Calculated properties

According to SevenNet-0 (machine-learned potential), CuPt-type In0.5Ga0.5As has a volume of 26.8 Å3/atom. At the MACE-MPA-0 (machine-learned potential) level, orthorhombic In1 O4 Sc3 Se2 [Amm2] shows a softest optical mode frequency at q = 0 (negative if unstable) of -50.63 1/cm. At the mBJ level, In3AlN4 [Pm] (-1% uniaxial strain along [100]) shows a directionally averaged hole effective mass (harmonic mean) of 0.495 mₑ. According to PBE, Al2Ga2P3As [Pm] (at 2 GPa) has a calculated lowest direct band-gap energy E_dir of 1.424 eV.